DFT results

Task: estimate the optB88-vdW result for BaWO4 [I41/a] (on the lattice of PbWO4).
Answer: calculated energy band gap 4.54 eV